formula, symmetry, theory, remark, enthalpy of formation [eV per atom]
Bi2ScLiO6, "R3, no. 146", r²SCAN, -, -1.94
NbTaAs2, "Imm2, no. 44", LDA, -, -0.69
In5SrO8, "F-43m, no. 216", MACE-MPA-0 (machine-learned potential), -, -1.85
Hg5MgSe6, "R3, no. 146", LDA, doubtful: it includes the strain energy of another functional's geometry, -0.38
PdErSb, "F-43m, no. 216", PBEsol, -, -1.05
CuAgBrI, "P3m1, no. 156", r²SCAN, -, -0.42
AlCu3Ni3Rh, "R3m, no. 160", MACE-MPA-0 (machine-learned potential), -, -0.09
InLaBi2O6, "R3, no. 146", WC, doubtful: it includes the strain energy of another functional's geometry, -1.84